SrAuP (space group Pmmm, #47), neutral Au on the P site, 24-atom host supercell, chemical potentials taken from the elemental phases
functional: PBEsol
ΔE$_{f}$: 0.81 eV

Zr4GeP2 (space group P21/m), neutral Zr-on-Ge antisite, 28-atom cell, from the pure elements
functional: PET-MAD-S 1.6 (machine-learned potential)
ΔE$_{f}$: 3.60 eV

Cs2SeS2 (space group Cmc21), neutral Cs vacancy (site 1 of 2), 40-atom cell, from the pure elements
functional: PBEsol
ΔE$_{f}$: 2.71 eV

Mg$_{14}$YSn (space group Amm2, #38), neutral Mg monovacancy (site 4 of 7), 32-atom host supercell, chemical potentials taken from the elemental phases
functional: HSE06
remark: doubtful: it includes the strain energy of another functional's geometry
ΔE$_{f}$: 0.96 eV

RbTlS$_{5}$ (space group Cm, #8), neutral Tl monovacancy, 28-atom host supercell, chemical potentials taken from the elemental phases
functional: PBEsol
ΔE$_{f}$: 1.35 eV

V$_{6}$RuPd (space group Pm$\bar{3}$, #200), neutral Pd monovacancy, 32-atom host supercell, chemical potentials taken from the elemental phases
functional: MS-PBEl
remark: doubtful: it includes the strain energy of another functional's geometry
ΔE$_{f}$: 4.41 eV

CaYAgCu (space group F-43m), neutral Ca-on-Y antisite, 32-atom cell, from the pure elements
functional: r2SCAN
ΔE$_{f}$: 0.13 eV

Mg$_{2}$AuZn$_{3}$ (space group Fmmm, #69), neutral Mg monovacancy (next to 4 Au, 2 Mg and 8 Zn), 36-atom host supercell, chemical potentials taken from the elemental phases
functional: HSE06
remark: doubtful: it includes the strain energy of another functional's geometry
ΔE$_{f}$: 1.40 eV

MgLaCu$_{2}$Ga$_{2}$ (space group C2/m, #12), neutral La on the Cu site, 24-atom host supercell, chemical potentials taken from the elemental phases
functional: r2SCAN
ΔE$_{f}$: 1.55 eV

TaNb$_{14}$Mo (space group P4/mmm, #123), neutral Nb monovacancy (site 2 of 5), 32-atom host supercell, chemical potentials taken from the elemental phases
functional: r2SCAN+SOC
ΔE$_{f}$: 2.53 eV

SrNiTeO6 (space group P312), neutral O vacancy, 27-atom cell, from the pure elements
functional: HSE06
ΔE$_{f}$: 0.92 eV

In$_{2}$AlN$_{3}$ (space group P3m1, #156), neutral In monovacancy (site 3 of 4), 36-atom host supercell, chemical potentials taken from the elemental phases
functional: PBEsol
ΔE$_{f}$: 6.38 eV

Ti$_{5}$CN$_{4}$ (space group I4/mmm, #139), neutral N monovacancy (site 2 of 2), 50-atom host supercell, chemical potentials taken from the elemental phases
functional: PBEsol
ΔE$_{f}$: 2.81 eV

Ba2Lu2O5 (space group Ima2), neutral Li interstitial, 36-atom cell, from the pure elements
functional: PBEsol
remark: doubtful
ΔE$_{f}$: 1.03 eV

Ru$_{2}$Cu$_{7}$Al$_{3}$ (space group P3m1, #156), neutral Al on the Ru site (next to 4 Al, 9 Cu and 1 Ru), 36-atom host supercell, chemical potentials taken from the elemental phases
functional: r2SCAN+SOC
ΔE$_{f}$: -1.17 eV

Mg3Au2Zn2 (space group Cmmm), neutral H interstitial, 28-atom cell, from the pure elements
functional: HSE06
remark: doubtful: it includes the strain energy of another functional's geometry
ΔE$_{f}$: 0.62 eV

Ti$_{2}$TaRh$_{3}$ (space group P4/mmm, #123), neutral Ti on the Rh site (next to 4 Rh and 8 Ti), 24-atom host supercell, chemical potentials taken from the elemental phases
functional: vdW-DF3-opt2
remark: doubtful: it includes the strain energy of another functional's geometry
ΔE$_{f}$: 1.30 eV

Sb$_{4}$O$_{5}$Br$_{2}$ (space group P2$_{1}$/c, #14), neutral interstitial H atom, 44-atom host supercell, chemical potentials taken from the elemental phases
functional: HSE06
remark: doubtful: it includes the strain energy of another functional's geometry
ΔE$_{f}$: 1.74 eV

ordered Ge$_{0.875}$Si$_{0.125}$ (space group Pm, #6), neutral Si on the Ge site (site 6 of 7), Si-rich limit, 32-atom supercell
functional: AM05
remark: doubtful: it includes the strain energy of another functional's geometry
ΔE$_{f}$: 0.05 eV

Mn$_{3}$Fe$_{3}$Pt$_{2}$Ni$_{4}$ (space group P2/m, #10), neutral Pt on the Mn site (next to 4 Mn, 6 Ni and 2 Pt), 36-atom host supercell, chemical potentials taken from the elemental phases
functional: r2SCAN
remark: doubtful: it includes the strain energy of another functional's geometry
ΔE$_{f}$: -0.17 eV

SrPbHf2O6 (space group Imm2), neutral O vacancy (site 2 of 3), 30-atom cell, from the pure elements
functional: LDA
ΔE$_{f}$: 6.48 eV

Y$_{3}$ScIn$_{4}$N$_{8}$ (space group Cm, #8), neutral interstitial O atom, 32-atom host supercell, chemical potentials taken from the elemental phases
functional: r2SCAN
ΔE$_{f}$: 0.00 eV

Zn$_{7}$SeTe$_{6}$ (space group R3m, #160), neutral Te monovacancy (site 5 of 6), 42-atom host supercell, chemical potentials taken from the elemental phases
functional: PET-OMat-S+D3(BJ) (machine-learned potential)
ΔE$_{f}$: 3.10 eV

In2GaAlP4 (space group Pm), neutral Ga vacancy (site 1 of 2), 32-atom cell, from the pure elements
functional: HSE06
remark: doubtful: it includes the strain energy of another functional's geometry
ΔE$_{f}$: 5.24 eV

PtCu$_{6}$ (space group R$\bar{3}$m, #166), neutral Pt on the Cu site (site 2 of 3), Cu-rich limit, 28-atom supercell
functional: r2SCAN+SOC
remark: doubtful: it includes the strain energy of another functional's geometry
ΔE$_{f}$: 0.33 eV

AuCu$_{3}$ (space group P6$_{3}$/mmc, #194), neutral Cu on the Au site, Au-rich limit, 24-atom supercell
functional: LDA
remark: doubtful: it includes the strain energy of another functional's geometry
ΔE$_{f}$: 0.65 eV

CaPt$_{7}$Sb$_{2}$P$_{2}$ (space group I4/mmm, #139), neutral Sb on the Pt site (6-fold site), 24-atom host supercell, chemical potentials taken from the elemental phases
functional: PBEsol
ΔE$_{f}$: 1.98 eV

Pt$_{3}$S$_{2}$Se$_{2}$Te$_{2}$ (space group C2/m, #12), neutral interstitial Pt, 27-atom host supercell, chemical potentials taken from the elemental phases
functional: HSE06+D3(BJ)
remark: doubtful: it includes the strain energy of another functional's geometry
ΔE$_{f}$: 1.10 eV

Ni$_{9}$Zn$_{2}$Sb (space group P4/mmm, #123), neutral Zn monovacancy, 48-atom host supercell, chemical potentials taken from the elemental phases
functional: MACE-MPA-0 (machine-learned potential)
ΔE$_{f}$: 2.26 eV

Ti$_{6}$In$_{2}$N (space group P$\bar{3}$m1, #164), neutral In monovacancy, 27-atom host supercell, chemical potentials taken from the elemental phases
functional: SOGGA
remark: doubtful: it includes the strain energy of another functional's geometry
ΔE$_{f}$: 4.21 eV

Ag9Al2Sn (space group P4/mmm), neutral Ag vacancy (site 3 of 4), 24-atom cell, from the pure elements
functional: r2SCAN
ΔE$_{f}$: 0.83 eV

In$_{5}$AlP$_{4}$As$_{2}$ (space group Pm, #6), neutral As on the P site (site 3 of 4), 24-atom host supercell, chemical potentials taken from the elemental phases
functional: PET-OMat-S (machine-learned potential)
ΔE$_{f}$: 0.07 eV